Calculated properties

Cs3BiAs2F18 in P-3, #147 by PET-MAD-S 1.6 (machine-learned potential) => bulk modulus K 16 GPa